Q: What does r²SCAN give for Ca2SiO4 in P2_1/m?
A: The lowest optical phonon frequency at Γ (imaginary shown as negative) is -73.35 cm⁻¹, the average ε∞ is 2.972 and the directionally averaged long-wavelength refractive index is 1.724.
As measured, Ca2SiO4 (β (larnite), P21/c) has a refractive index of 1.715 (at 589 nm).

Q: What does optB88-vdW give for RhSr2 in Fm-3m (remark: without LO-TO splitting)?
A: The ω_max(Γ) is 134 cm⁻¹.

Q: What does vdW-DF3-opt1 give for InKP2S6 in Imm2?
A: The mixing energy relative to InPS3 and KPS3 in the Immm structure is -1.626 meV atom⁻¹.

Q: What does SevenNet-l3i5 (machine-learned potential) give for In2Pd in P4/mmm?
A: The G_VRH is 8.99 GPa, the Hill-averaged Young's modulus is 25.75 GPa, the elastic stiffness constant C11 is 76.96 GPa, the elastic stiffness constant C12 is 50.40 GPa, the elastic stiffness constant C13 is 52.48 GPa and the elastic stiffness constant C33 is 111.0 GPa.

Task: estimate the r²SCAN result for BaAu2Sn2 in I4/mmm (on the lattice of BaAu2Ga2).
Answer: lowest optical phonon frequency at Γ (imaginary shown as negative) 47.72 cm⁻¹

Q: What does SevenNet-l3i5 (machine-learned potential) give for BeCd2S2Te in I-4m2?
A: The ΔHf is -0.57 eV per atom.

Task: estimate the PBEsol+D3(BJ) result for Al2InNAs2 in P3m1.
Answer: computed VBM–CBM gap 0.00 eV

Task: estimate the HSE06 result for CdHgZn2Te4 in Cm (-1% uniaxial strain along [100]) (remark: without LO-TO splitting).
Answer: ω_max(Γ) 176 cm⁻¹

Task: estimate the r²SCAN result for In4NPAs2 in R3m (+2% uniaxial strain along [1-100], other dimensions held).
Answer: average nearest-neighbor distance 2.450 Å, minimum distance from P to its nearest neighbors 2.538 Å and largest P–ligand distance in the first coordination shell 2.572 Å

Task: estimate the TASK result for Zn4SnS5 in I4/mmm.
Answer: DOS within ~0.2 eV of EF 0.105 states/eV per atom

Q: What does rVV10 give for FeMn2CrHf2 in C2/m (remark: doubtful)?
A: The total magnetic moment per atom is 0.50 Bohr magnetons per atom.

Q: What does PBEsol give for ZnCd2MgO4 in R3m (remark: without LO-TO splitting)?
A: The ω_max(Γ) is 589 cm⁻¹.

Task: estimate the PBEsol result for Zn4RhNi in I4/mmm (remark: without LO-TO splitting).
Answer: ω_max(Γ) 308 cm⁻¹

Q: What does r²SCAN give for Ti6SeO5 in P-62m?
A: The mass per unit volume is 5.675 g/cm³, the average nearest-neighbor distance is 2.197 Å, the cell parameter a is 5.082 Å, the unit-cell edge length c is 5.838 Å, the O–neighbour distance averaged over the 6 closest atoms is 2.213 Å and the Se–neighbour distance averaged over the 6 closest atoms is 2.365 Å.

Task: estimate the PBEsol on HSE06 bands with spin–orbit coupling result for BS in P-3m1.
Answer: orientation-averaged electron mobility at 300 K 177.5 cm² V⁻¹ s⁻¹, in-plane (basal) electron mobility at 300 K 214.0 cm² V⁻¹ s⁻¹, electron mobility parallel to c at 300 K 104.6 cm² V⁻¹ s⁻¹ and hole mobility in the ab plane at 300 K 73.70 cm² V⁻¹ s⁻¹

Q: What does OFR2 give for YNiSi in P-6m2?
A: The computed VBM–CBM gap is 0.00 eV.

Q: What does r²SCAN give for InGaN2 in P-4m2 (at 15 GPa)?
A: The cell volume per atom is 12.4 Å3/atom.

Q: What does HSE06+D3 give for ZrCl4 in I-42m (at 8 GPa)?
A: The lowest optical phonon frequency at Γ (imaginary shown as negative) is 82.59 cm⁻¹.

Task: estimate the r²SCAN result for Al2Cu3Ni in P-3m1.
Answer: cell parameter a 2.655 Å, unit-cell edge length c 12.21 Å, mass per unit volume 6.756 g/cm³ and average nearest-neighbor distance 2.531 Å

Q: What does DD-PBE0 give for ZnPbBr2I2 in C2/m?
A: The computed Eg^dir is 3.623 eV.

Task: estimate the SevenNet-0 (machine-learned potential) result for VHfSi2C4 in P3m1.
Answer: lowest optical phonon frequency at Γ (imaginary shown as negative) 73.12 cm⁻¹

Task: estimate the PBEsol result for ordered Mo0.25W0.75 in P2/m (on the lattice of TiW3).
Answer: DOS within ~0.2 eV of EF 0.488 states/eV per atom, mean Fermi speed 7.465 10⁵ m/s, isotropically averaged Drude plasma energy 7.841 eV and directionally averaged resistivity–mean free path product 7.494 10⁻¹⁶ Ω m²

Task: estimate the HSE06 result for ordered Ge0.3Si0.7 in R3m (+1.5% biaxial strain in the (0001) plane).
Answer: computed VBM–CBM gap 0.99 eV
Measurements on Ge0.3Si0.7 (alloy, amorphous) find an optical gap of 1.55 eV (film, hydrogenated (a-Si1-xGex:H), glow discharge).

Q: What does r²SCAN give for PbGe3Se2Te2 in Cm?
A: The cell volume per atom is 27.8 Å3/atom.